Simulation summary

formula	system	method	remark	effective correlation energy U (charge 0) [eV]
interstitial C near the interface of SiO2 on the polar faces of 4H-SiC (model 3)	5.0 Å into the amorphous SiO2 from interface 2, the C face, (000-1), of 4H-SiC against SiO2, bonded to 1 O + 1 Si at charge +2, bonded to 1 O + 2 Si at charge -2	TASK	one site in one model; includes a wider rearrangement of the stack; the same calculation in HSE06 missed its lab check	3.73